Mg6SSe2Te3 [Cm] by DFT-PBE => avg. distance from Mg to its 4 NNs 2.688 Å
MgSnZn4O6 [Cm] by DFT-PBE => avg. distance from Mg to its 4 NNs 2.010 Å, avg. distance from Sn to its 4 NNs 2.293 Å
MgCdCu4Si2Se8 [Pm] by DFT-PBEsol => avg. distance from Mg to its 4 NNs 2.594 Å, avg. distance from Cd to its 4 NNs 2.646 Å
ordered Mg0.5Zn0.5S0.25Se0.25Te0.5 [Pm] by DFT-PBEsol => avg. distance from Mg to its 4 NNs 2.630 Å, avg. distance from Zn to its 4 NNs 2.534 Å